Calculated properties

crystal, space group, method, result
SrNi9, P-1, r2SCAN, lowest optical phonon frequency 16 cm-1; ω_max(Γ) without LO-TO splitting 302 cm-1; frequency of Sr vibrating in phase with its periodic images 70 cm-1
Pb3Bi2Te6, P3112, r2SCAN+rVV10, lowest optical phonon frequency 25 cm-1; frequency of the highest optical mode at the Γ point (LO–TO splitting included) 129 cm-1
La2O2(O2), P-1, r2SCAN+rVV10, lowest optical phonon frequency 87 cm-1; frequency of the highest optical mode at the Γ point (LO–TO splitting included) 932 cm-1; total hyperbolic bandwidth 209 cm-1; frequency of the softest polar mode 87 cm-1
Ti8O13, R-3, r2SCAN+U, lowest optical phonon frequency 146 cm-1
LiO2, Cccm, r2SCAN, lowest optical phonon frequency 81 cm-1
Ba4Ga10Sn13, I-43m, r2SCAN, lowest optical phonon frequency 33 cm-1; ω_max(Γ) without LO-TO splitting 211 cm-1; frequency of Ba vibrating in phase with its periodic images 52 cm-1
Ba3Sc2IrO9, Immm, r2SCAN, lowest optical phonon frequency 87 cm-1
Magnéli phase Ti5O9, -, r2SCAN+U, lowest optical phonon frequency 125 cm-1
Fe4B6O13, I-42m, r2SCAN+U, lowest optical phonon frequency 118 cm-1
TeSe4, Cc, r2SCAN+D4, lowest optical phonon frequency 31 cm-1; frequency of the highest optical mode at the Γ point (LO–TO splitting included) 283 cm-1; total hyperbolic bandwidth 64 cm-1; frequency of the softest polar mode 31 cm-1
Mn6Sb2S9, P-31m, r2SCAN+rVV10, lowest optical phonon frequency 48 cm-1
gamma-Cu2V2O7, -, r2SCAN+U, lowest optical phonon frequency 80 cm-1